Calculated properties

According to r2SCAN meta-GGA, Ca2SnGeTe4 (Cmc21, #36) has a net magnetic moment μ of 0.00 μB per atom. At the DFT (PBEsol) level, TiSnO4 (P2/c, #13) shows a net magnetic moment μ of 0.00 μB per atom. At the r2SCAN meta-GGA level, AgCu2S2 (P-421m, #113) shows a net magnetic moment μ of 0.00 μB per atom. At the DFT (PBEsol) level, SrPbGeS4 (Ama2, #40) shows a net magnetic moment μ of 0.00 μB per atom. At the r²SCAN+rVV10 level, Sb2SiS3F4 (C2) shows a net magnetic moment μ of 0.00 μB per atom. At the r2SCAN meta-GGA level, AgZnPO4 (I-4) shows a net magnetic moment μ of 0.00 μB per atom. According to r²SCAN+rVV10, PbLaO2Cl (I4mm, #107) has a net magnetic moment μ of 0.00 μB per atom. At the r2SCAN meta-GGA level, Mg2Ti4C3O3 (C2/m, #12) shows a net magnetic moment μ of 0.00 μB per atom. According to r²SCAN+rVV10, KMn2SbSe (C2/m, #12) has a net magnetic moment μ of 0.00 μB per atom. At the r²SCAN+rVV10 level, Zr(CN2)2 (C2/c) shows a net magnetic moment μ of 0.00 μB per atom. According to DFT (PBE), MnP-type MoAs has a net magnetic moment μ of 0.00 μB per atom. At the r2SCAN meta-GGA level, Y2MgZrSb2 (P-4m2, #115) shows a net magnetic moment μ of 0.00 μB per atom.